First-principles data

Crystal & Symmetry & System & Method & First-inflection energy of the sulfur K absorption edge with a full 1s core hole [eV] & Photon energy of the first S K-edge NEXAFS peak (FCH) [eV] & S K-edge XANES first-peak cross section (full core hole) [Mb] & Energy of the strongest S K-edge peak (full core hole) [eV] \\
\hline
SmKS2 & R-3m & element: S, hole: whole & r2SCAN, with a whole hole & 2470.2 & 2473.6 & 0.126 & 2477.1 \\
Hg2SeS & P-4m2 & element: S, hole: whole & r2SCAN, with a whole hole & 2470.1 & 2471.0 & 0.175 & 2471.0 \\